{"compound": "initially clean Cu(111) surface with H at a coverage of 18.2 × 10¹⁴ cm⁻²", "system": "recoil ejection of H from the surface, kick along the outward normal to the H atom, which has 3 H-Cu bonds to the surface and is outermost, 0.66 nm² cell at 0 K, one trajectory after a recoil of 2.491 eV", "method": "r2SCAN molecular dynamics", "highest force resisting the escape of H from the surface [eV/Å]": 1.98, "outward normal displacement of H at peak force [angstrom]": 0.80, "exit angle relative to the surface normal as the hydrogen breaks free [°]": 3, "surface-parallel component of the H kinetic energy at escape [eV]": 0.00, "substrate kinetic energy as the hydrogen atom escapes from the surface [eV]": 0.03, "max atomic displacement (slab atoms, at the time of H escape) [angstrom]": 0.06}
{"compound": "surface obtained by adding 0.8 HF units per nm² to clean Si(100) with p(2×2) dimer buckling", "system": "recoil ejection of H from the surface, kick along the outward normal to the H atom, which has 1 H-Si bond to the surface and lies 0.07 Å below the highest atom, 1.18 nm² cell at 0 K, one trajectory after a recoil of 3.666 eV", "method": "r2SCAN molecular dynamics", "highest force resisting the escape of H from the surface [eV/Å]": 2.91, "outward normal displacement of H at peak force [angstrom]": 0.53, "exit angle relative to the surface normal as the hydrogen breaks free [°]": 26, "surface-parallel component of the H kinetic energy at escape [eV]": 0.04, "substrate kinetic energy as the hydrogen atom escapes from the surface [eV]": 0.03, "max atomic displacement (slab atoms, at the time of H escape) [angstrom]": 0.07}
{"compound": "initially clean Mo(110) surface with H at a coverage of 4.8 × 10¹⁴ cm⁻²", "system": "recoil ejection of H from the surface, kick along the outward normal to the H atom, which has 3 H-Mo bonds to the surface and is outermost, 0.84 nm² cell at 0 K, one trajectory after a recoil of 3.246 eV", "method": "r2SCAN molecular dynamics", "highest force resisting the escape of H from the surface [eV/Å]": 1.97, "outward normal displacement of H at peak force [angstrom]": 0.98, "exit angle relative to the surface normal as the hydrogen breaks free [°]": 6, "surface-parallel component of the H kinetic energy at escape [eV]": 0.00, "substrate kinetic energy as the hydrogen atom escapes from the surface [eV]": 0.01, "max atomic displacement (slab atoms, at the time of H escape) [angstrom]": 0.02}
{"compound": "a-SiO2 surface at a free OH coverage of 1.4 per nm²", "system": "recoil ejection of H from the surface, kick along the outward normal to the H atom, which has 1 H-O bond to the surface and is outermost, 1.45 nm² cell at 0 K, one trajectory after a recoil of 7.391 eV", "method": "r2SCAN molecular dynamics", "remark": "a learned potential made the glass", "highest force resisting the escape of H from the surface [eV/Å]": 5.24, "outward normal displacement of H at peak force [angstrom]": 1.06, "exit angle relative to the surface normal as the hydrogen breaks free [°]": 66, "surface-parallel component of the H kinetic energy at escape [eV]": 1.50, "substrate kinetic energy as the hydrogen atom escapes from the surface [eV]": 0.14, "max atomic displacement (slab atoms, at the time of H escape) [angstrom]": 0.20}